- clean Si(100) (p(2×2), buckled dimers), recoil ejection of Si from the surface, kick along the outward normal to the Si atom, which has 3 Si-Si bonds to the surface and is outermost, 1.18 nm² cell at 0 K: r2SCAN+rVV10 on r2SCAN geometries (remark: the same calculation in r2SCAN missed its lab check on differences between elements' cohesive energies) energy cost of removing a neutral silicon atom with all atomic positions fixed 6.47 eV